Computed values

formula	space group	functional	remark	result
tetragonal CaPd2F11	I4/mcm, tetragonal	DFT-r2SCAN	-	local magnetic moment on Pd 0.17 μB
cubic Nb3Ir	Pm-3n, cubic	DFT-r2SCAN	-	reflectance at a wavelength of 450 nm 62 %; reflectance at a wavelength of 550 nm 65 %; reflectance at a wavelength of 633 nm 65 %; reflectance at a wavelength of 650 nm 66 %
orthorhombic perovskite TbCoO3	-	DFT-HSE06	4f levels left out	calculated Eg^dir 3.14 eV
monoclinic Li2Ga2Te3Se	C2, monoclinic	r2SCAN+rVV10	-	calculated Eg^dir 2.27 eV; calculated fundamental gap including spin–orbit effects 1.99 eV
monoclinic Y4SnSeS2	P2/m, monoclinic	DFT-r2SCAN	-	Fermi-level density of states 0.34 per eV per atom
SrCoRhP2	I-4m2	DFT-r2SCAN	-	maximum ρλ over the transport axes 31.2 ×10⁻¹⁶ Ω m²
cubic Ta6AlSi	Pm-3, cubic	DFT-r2SCAN	-	C11 340 GPa; C12 122 GPa; C44 43.8 GPa
tetragonal Rh2CuInB	P4/mmm, tetragonal	DFT-r2SCAN	-	reflectance at a wavelength of 450 nm 45 %; reflectance at a wavelength of 550 nm 46 %; reflectance at a wavelength of 633 nm 43 %; reflectance at a wavelength of 650 nm 44 %
cubic HfRuPtZn	F-43m, cubic	DFT-r2SCAN	-	formation enthalpy -0.76 eV/atom
orthorhombic CsBa2SnS4	Cmcm, orthorhombic	r2SCAN+rVV10	-	formation enthalpy -1.67 eV/atom
monoclinic RbTlMnBr4	P2_1/m, monoclinic	r2SCAN+U+rVV10	-	magnetic moment per atom 0.00 μB/atom
hexagonal Sc3Pd2Au3	P-62m, hexagonal	DFT-r2SCAN	-	interband imaginary permittivity ε″ at 3 eV 11; interband imaginary permittivity ε″ at 5 eV 9.1
Y3Pd12Sn	P4/mmm	DFT-r2SCAN	-	Vzz at the Sn nucleus -2.35 ×10²¹ V/m²; EFG asymmetry parameter η at the Sn site 0.00
monoclinic YAg2BiS4	P2/m, monoclinic	DFT-r2SCAN	-	mean Bader effective charge QB of Ag 0.50 e; mean Bader effective charge QB of Y 2.03 e; mean Bader effective charge QB of Bi 1.35 e; mean Bader effective charge QB of S -1.10 e
Ba3Cu4As4	C2/m	DFT-r2SCAN	-	partial DOS of Ba 5d states at EF per eV and Ba atom 0.26; partial DOS of Cu 3d states at EF per eV and Cu atom 0.062; partial DOS of As 4s states at EF per eV and As atom 0.007; partial DOS of As 4p states at EF per eV and As atom 0.11
tetragonal CrFeRu2	P4/mmm, tetragonal	DFT-r2SCAN	-	Fermi-level density of states 0.92 per eV per atom
orthorhombic MgVO3	Pnma, orthorhombic	r2SCAN+U shifted to the HSE06 gap	-	index of refraction along a at a wavelength of 589 nm 3.13; real part of the refractive index for E ∥ b at 589 nm 2.46; refractive index nc at 589 nm 3.04
orthorhombic BaVOF4	Fdd2, orthorhombic	r2SCAN+U	-	bulk elastic modulus 53 GPa
monoclinic Li2AgNpO6	C2/m, monoclinic	DFT-r2SCAN	Its Ag is formally divalent, but has no moment here. Opposed spins weren't tried, and may lie lower and have a far wider gap, so this state and its values may be false	electron effective mass along c 0.79 mₑ; electron mass parallel to the b-axis 0.82 mₑ
monoclinic Sc6RuIn3	P2_1/m, monoclinic	DFT-r2SCAN	-	maximum spin moment within an atomic sphere 0.45 μB
NaCeSn2Br8	P2/m	r2SCAN+U	-	calculated VBM–CBM gap 2.09 eV
trigonal BiSiTe3	P-31m, trigonal	r2SCAN with spin–orbit coupling	-	spin splitting ΔEVB 0.00 meV; coefficient α of the SOC-induced valence-band spin splitting 0.00 eV Å; spin splitting of the conduction band 0.00 meV; coefficient α of the linear-in-k spin splitting in the conduction band 0.00 eV Å
monoclinic Ag3BrF5	C2/m, monoclinic	DFT-r2SCAN	-	volume per atom 16.5 Å³/atom
tetragonal VAlAsO	P4/nmm, tetragonal	DFT-r2SCAN	-	maximum spin moment within an atomic sphere 0.83 μB